Calculated properties

formula	space group	case	method	remark	hole mass (harmonic mean over directions) [m_e]
cubic BaTiO$_3$	Pm$\bar{3}$m, #221	+1.2% equibiaxial strain in (001)	r²SCAN	doubtful	1.214
Ba$_2$SrTi$_3$O$_9$	Amm2, #38	-	GGA-PBE	-	1.137
Mg$_3$HgSTe$_3$	Pmm2, #25	uniaxial strain ∥ [100]: -1%	LAK	-	0.407
PbFCl-type SrFCl	-	-	GLLB-SC	doubtful	1.965